DFT results

monoclinic Ge8SSe7 (space group Pm), +1.5% biaxial strain in the (001) plane by LAK → hole mass (harmonic mean over directions) 0.425 m_e
monoclinic Cd5Pb3Te8 (space group Cm) by PBE+D3 → hole mass (harmonic mean over directions) 0.571 m_e
monoclinic ScGa4Al3N8 (space group Pm), -1% uniaxial strain along [100] by r2SCAN → hole mass (harmonic mean over directions) 0.779 m_e, energy relative to the unstrained cell 1.020 meV/atom, uniaxial stress, positive in tension -2.723 GPa
orthorhombic Li4AgCl5 (space group Immm) by PW91 → hole mass (harmonic mean over directions) 1.492 m_e
tetragonal MgZnCl4 (space group P-4m2) by LDA (remark: doubtful) → hole mass (harmonic mean over directions) 1.601 m_e
orthorhombic YAl2GaN4 (space group Cmmm) by PBE → hole mass (harmonic mean over directions) 0.619 m_e
monoclinic BiCl (space group C2/m) by LDA → hole mass (harmonic mean over directions) 0.262 m_e
ScIn2AlO6 (space group R3), +1% uniaxial strain along [0001] by PBEsol (remark: doubtful) → hole mass (harmonic mean over directions) 2.271 m_e
rhombohedral MgB2ZrO6 (space group R-3) by PBE → hole mass (harmonic mean over directions) 2.250 m_e
monoclinic Si2GeN4 (space group P2_1/m) by PBE → hole mass (harmonic mean over directions) 1.153 m_e
orthorhombic Mg6CdZnSe8 (space group Cmmm), -1% biaxial strain in the (100) plane by LDA (remark: doubtful: the gap is so narrow that the bands may be inverted) → hole mass (harmonic mean over directions) 0.419 m_e
LaLuS3 (space group P21/m) by PBE (remark: doubtful) → hole mass (harmonic mean over directions) 0.690 m_e
orthorhombic ZrTiO4 (space group Cmmm), +2% biaxial strain in the (001) plane by r2SCAN → hole mass (harmonic mean over directions) 2.559 m_e
Hf2ZrGeO8 (space group P2) by PBE (remark: doubtful) → hole mass (harmonic mean over directions) 4.649 m_e
orthorhombic Ga2PAs (space group Pmn2_1), +1% biaxial strain in the (001) plane by mBJ → hole mass (harmonic mean over directions) 0.247 m_e
Mg2SnSiO6 (space group R3) by PBEsol → hole mass (harmonic mean over directions) 2.172 m_e, shear modulus (Hill average) 95.51 GPa, Young's modulus (Hill average) 240.3 GPa, elastic constant C11 349.4 GPa, elastic constant C12 135.8 GPa
cubic GeTiO4 (space group F-43m), on the lattice of GeSiO4 by r2SCAN (remark: doubtful) → hole mass (harmonic mean over directions) 2.334 m_e
Mg2SnGeN4 (space group Pc) by PBE → hole mass (harmonic mean over directions) 0.501 m_e
trigonal Ge2SbGaS5 (space group P3m1) by r2SCAN+rVV10 (remark: doubtful: the gap is so narrow that the bands may be inverted) → hole mass (harmonic mean over directions) 0.473 m_e
tetragonal SnZnO2 (space group P4mm) by optB88-vdW → hole mass (harmonic mean over directions) 0.905 m_e
CdZnSSe (space group Pmm2), +3.6% uniaxial strain along [010], other dimensions held by PBEsol → hole mass (harmonic mean over directions) 0.225 m_e, energy relative to the unstrained cell 8.467 meV/atom, uniaxial stress, positive in tension 3.389 GPa
tetragonal Y2ScGaN4 (space group P4mm) by PBEsol (remark: doubtful: the gap is so narrow that the bands may be inverted) → hole mass (harmonic mean over directions) 0.352 m_e
Al6PAs5 (space group Cm) by LDA → hole mass (harmonic mean over directions) 0.246 m_e
trigonal ZrS2 (space group P-3m1), -0.5% biaxial strain in the (0001) plane by TASK → hole mass (harmonic mean over directions) 0.688 m_e